Calculations on Lu_Hf in monoclinic HfO2 (#14) (charge +1, spin 1, about C1 symmetry, nucleus: O with 2 Hf at 2.10 to 2.27 Å and 1 Lu at 2.25 Å, 2.82 Å from the atom with the most spin) with hybrid DFT (HSE06) (remark: a lower, rearranged state exists) yield an isotropic hyperfine interaction with the oxygen-17 nucleus of -24.9 MHz, a uniaxial hyperfine constant b of the oxygen-17 nucleus (A∥ = a + 2b) of -57.8 MHz, an oxygen-17 quadrupole coupling constant (QCC) of -13.7 MHz, an asymmetry parameter η of 0.02, a Voronoi spin population of the atom of 0.800 electrons and a s contribution to the site's PAW-sphere spin magnetisation of 0.012 electrons.
Calculations on a tetragonal P4mm BaTiO3(001) ferroelectric capacitor with Pt(001) electrodes under short-circuit boundary conditions (17 cation planes, BaO-ended, fcc Pt electrodes strained onto the film, abrupt monodomain, outermost top-interface cations all exchanged for Ca, P oriented away from the top interface, counting starts at the interface the polarization points away from) with r2SCAN+rVV10 (remark: not checked against measurements) yield a mean Bader charge per cation in cation plane 1 of 1.56 e, a mean Bader charge per cation in cation plane 2 of 2.29 e, a mean Bader charge per cation in cation plane 3 of 1.56 e, a mean Bader charge per cation in cation plane 4 of 2.28 e, a mean Bader charge per cation in cation plane 5 of 1.56 e and a mean Bader charge per cation in cation plane 6 of 2.28 e.
With PBE0-D3(BJ)//ωB97X-D3(BJ), we obtain for the gas-phase ligand exchange In(C2H5)(CH3)2 + Zn(C2H5)2 → In(C2H5)2(CH3) + Zn(C2H5)(CH3) (remark: not checked against measurements) a ΔH of reaction at 298 K of -4.5 kJ mol⁻¹.
Calculations on F migration by the interstitial mechanism in MoC (P-6m2) (on the way F takes a site of C and pushes that atom out, in the fastest direction, along [001], under 1 bar of F2, as if the solution stayed dilute and no compound formed) with PBEsol + harmonic transition-state theory on rescaled r2SCAN geometries and vibrations (remark: not checked against measurements) yield a log10 permeability in atoms/(m·s) at 100 °C of -48.5, a log10 permeability in atoms/(m·s) at 400 °C of -18.8 and a log10 permeability in atoms/(m·s) at 800 °C of -4.9.
Calculations on the reaction O-SnMe(NMe2)2* + O3 → O-Sn(NMe2)2(OOOMe)* (oxidant's insertion; following O-H* + SnMe(NMe2)3 → O-SnMe(NMe2)2* + HNMe2; the grafted Sn is bonded to one O of the surface) on α-cristobalite SiO2(101) surface with a single-silanol density of 4.9 nm⁻² (in-plane supercell area 1.63 nm²) with RPBE//r2SCAN+rVV10 (remark: not checked against measurements; a spin crossing wasn't calculated; a structure isn't fully relaxed; its electronic state is in doubt; one determinant describes ozone poorly) yield an apparent activation energy (TS relative to the separated reactants) of 0.78 eV and a reverse barrier of 2.14 eV.
Calculations on B interstitial migration in Ni (#225) (FM, at the highest saddle point for 3D diffusion, B coordinated by 6 Ni) with RPBE yield a closest B-Ni contact of 1.76 angstrom, a distance from B to the nearest ideal Ni lattice site of 1.26 angstrom and a B jump distance of 2.51 angstrom.
With optB88-vdW//rev-vdW-DF2, we obtain for SiH4* → SiH3* + H* on Mo(110) already carrying 6.2 × 10¹⁴ I adatoms/cm² (slab cell with a surface area of 1.12 nm²) (remark: not checked against measurements; the layer rearranges into a higher form than its reference, and a lower one may exist; it may split as it lands; an adsorbed state may be short-lived) a ΔE of reaction with adsorbates at infinite separation of -1.06 eV.
With DFT (r2SCAN), we obtain for an added Ag atom in a-SiOCN (11% H) (total charge +1, sample mean over the set of cells) (remark: the glass is a bond-switching model) a Bader charge on the silver (Ag) atom before migration of 0.69 e, a M_tot at the migration IS of 0.0 μB, a distance from Ag to its nearest atom at the start of migration of 2.33 angstrom and a lattice strain energy of the amorphous network before the migration jump of 0.38 eV.
With r2SCAN ΔSCF on r2SCAN+rVV10 geometries, we obtain for a Hf atom (in C8H24HfN4; bonded to 4 N, and to Cl of the surface) of reacted Hf(NMe2)4 (turned into C8H24ClHfN4 (with Cl from the slab, on Si)) on Cl-terminated Si0.5Ge0.5(100)-(2×1) (one Cl per dimer atom) (adsorbed at a surface density of 0.82 × 10¹⁴ per cm²) (remark: not checked against measurements; one random arrangement of the alloy; other products may be lower; less sure for a transition metal in a compound) a ΔBE(Hf 4f7/2) vs. Hf bound to 4 N in Hf(NMe2)4(g) of 0.51 eV, a Hf 4f7/2 ΔBE (initial state) relative to Hf bonded to 4 N in gaseous tetrakis(dimethylamino)hafnium of 1.67 eV and a final-state (screening) contribution to the Hf 4f7/2 core-level shift relative to Hf bonded to 4 N in gaseous Hf(NMe2)4 of -1.16 eV.
Calculations on an O atom (neighbours Zn at 1.95 Å (which has 4 O), Zn at 1.96 Å (3 O), Zn at 2.05 Å (3 O), In at 2.13 Å (5 O); 3.35 Å from the defect) at an O vacancy (charge 0; the missing O was bonded to 1 In and 2 Zn; nearest metals Zn at 1.6 Å, In at 1.8 Å, Zn at 2.1 Å, Zn at 3.8 Å and In at 4.0 Å) in low-density amorphous structure of InGaZnO4 at 5.24 grams per cubic centimetre (1 eV broadening, energies calibrated against the measured ZnO peak) with r2SCAN with half a core hole (remark: not checked against measurements; a learned potential made the glass) yield an O K-edge XANES peak height (absolute cross section, peak 1 of 4) of 1.05 Mb, a X-ray absorption cross-section σ at the 2nd of 4 O K-edge peaks of 0.78 Mb, a peak absorption cross section σ_peak at the oxygen K edge (3rd peak out of 4) of 0.84 Mb and an O K-edge absorption cross section at the 4th of 4 peaks of 0.59 Mb.
Calculations on 5.8 HCl nm⁻² on initially bare hexagonal La2O3(0001) (1.20 nm² slab cell) with RPBE//r2SCAN+rVV10 (remark: a rebuilt layer, which a real surface needn't reach) yield a change in vacuum level on surface modification, aligned to the potential in the slab interior of 1.23 eV.
Calculations on InAs (#216) (relaxed (111)[11-2] shear, constant hydrostatic P = 8 GPa, stress and strain measured from the pressurized state) with DFT (r2SCAN) yield a volume strain εV under 1.4% applied shear strain of 0.0 %, a volume strain εV under 3.5% applied shear strain of 0.0 %, a volume strain εV under 7% applied shear strain of -0.1 %, a volume strain εV under 10.5% applied shear strain of -0.4 %, a volume strain εV under 14% applied shear strain of -0.7 % and a volume strain εV under 17.5% applied shear strain of -1.0 %.
Calculations on the etch reaction FeF3(s) + Hhfac(g) → FeF2(hfac)(g) + HF(g) of periodic bulk crystal of FeF3 (R-3c) with r2SCAN+rVV10 yield a total reaction energy per atom removed of 2.12 eV.
Calculations on the oxidation of the Ge–Si bond in SiGe (modeled by the cluster GeH(SiH3)2-SiH3) by H2O2 combined with HF in aqueous solution (nonconcerted oxidation, 3 additional explicit H₂O, 1 M preformed etchant complex) with PBE0-D3(BJ)/SMD//B3LYP-D4 (remark: this method missed its lab check) yield a G(reactant complex) − G(separated reactants) at 25 °C of 24.5 kJ mol⁻¹, a G(intermediate) − G(separated reactants) with the bond still intact at 25 °C of 109.2 kJ mol⁻¹, a Gibbs energy of the second transition state relative to the separated reactants (Ge-O forms, Ge-Si breaks, O-O breaks and 2 H transfers, 25 °C) of 113.3 kJ/mol and a free energy of the product complex with respect to the isolated reactants at 25 °C of -376.4 kJ mol⁻¹.
With hybrid DFT (HSE06), we obtain for Fe_Al in ordered Ga0.75Al0.25P (#215) (ordered alloy, chemical potentials referenced to the elemental phases) (remark: a hybrid suits this metal reservoir poorly; not checked against measurements) a formation energy for EF in the middle of the band gap of 1.40 eV, a lowest-formation-energy charge state at midgap of -1 e, a formation energy at the VBM for charge state 0 of 1.75 eV and a formation energy at the VBM for charge state -1 of 2.54 eV.
With DFT (r2SCAN), we obtain for polar orthorhombic (Pca21) HfO2 with Gd on 6.25% of the cation sites and compensating vacancies on 1.56% of the O sites ((111) film at -1% biaxial strain, one quasi-random Hf30Gd2O63 cell, uniform polarization reversal with the polar and spacer layers swapping roles) (remark: the same calculation in r2SCAN+rVV10 missed its lab check; real films switch at far lower fields) an intrinsic Ec from the steepest slope of the path (forward) of 14.0 MV/cm and an intrinsic coercive field from the maximum slope of the switching path, backward of 10.4 MV/cm.